DFT results

## Ti5MoMn6 (Immm)
DFT (PBEsol) results
unit-cell parameter a: 4.163 Å
b lattice parameter: 5.876 Å
c: 12.45 Å
density ρ: 7.248 g/cm^3
⟨dNN⟩: 2.531 Å
shortest nearest-neighbor distance: 2.517 Å

## Y5ScCu4 (P4/mmm)
r2SCAN meta-GGA results
unit-cell parameter a: 3.466 Å
c: 18.70 Å

## kesterite Cu2ZnGeS4, cobalt incorporated on the germanium sublattice, 1/5 substitution
r2SCAN meta-GGA results
unit-cell parameter a: 5.294 Å
c: 10.52 Å
mean dopant–neighbour distance over the 4 closest atoms: 2.231 Å
volume change per atom: -0.558 %

## Au7InSn2Sb2 (Fmmm), gallium incorporated on the gold sublattice (6-fold site), 1/14 substitution
r2SCAN meta-GGA results
unit-cell parameter a: 5.850 Å
b lattice parameter: 5.839 Å
c: 32.44 Å
mean dopant–neighbour distance over the 6 closest atoms: 2.858 Å
volume change per atom: -0.028 %